Task: estimate the r2SCAN+rVV10 shifted to the HSE06 gap result for Cs2K3CuSb2 (space group R-3m).
Answer: no(589 nm) 3.04 and refractive index nc at 589 nm 3.80

Q: What does r2SCAN+rVV10 shifted to the HSE06 gap give for Ag2 K1 P2 Rb3 (space group No. 6)?
A: The index of refraction at 589 nm along a principal axis tilted 38° from a is 2.51, the n (λ = 589 nm, E at 52° to c) is 3.07 and the refractive index nb at 589 nm is 3.43.

Task: estimate the r2SCAN shifted to the HSE06 gap result for Dy1 Ho1 Na2 S4 (space group No. 10).
Answer: index of refraction at 589 nm for light polarized perpendicular to the ab-plane 2.23, refractive index nb at 589 nm 2.37 and index of refraction for a-polarized light (589 nm) 2.37

Q: What does r2SCAN shifted to the HSE06 gap give for H1 N1 Sr1 (space group No. 62)?
A: The index of refraction for a-polarized light (589 nm) is 2.03, the refractive index nb at 589 nm is 2.11 and the refractive index nc at 589 nm is 2.11.

Task: estimate the r2SCAN+rVV10 shifted to the HSE06 gap result for Cl6 Na1 Pu1 Sn1 (space group No. 163).
Answer: no(589 nm) 1.86 and refractive index nc at 589 nm 1.83

Task: estimate the r2SCAN+rVV10 shifted to the HSE06 gap result for Ac1 Mg3 P3 (space group No. 148).
Answer: no(589 nm) 3.07 and refractive index nc at 589 nm 3.29

Task: estimate the r2SCAN shifted to the HSE06 gap result for ν-SmBO3.
Answer: index of refraction at 589 nm along a principal axis tilted 62° from a 1.77, index of refraction at 32° to the b-axis for a wavelength of 589 nm 1.85 and index of refraction at 589 nm along a principal axis tilted 30° from a 1.87

Q: What does r2SCAN+U shifted to the HSE06 gap give for O7 Sr1 V3 (space group No. 62)?
A: The index of refraction for a-polarized light (589 nm) is 2.10, the refractive index nb at 589 nm is 1.91 and the refractive index nc at 589 nm is 1.86.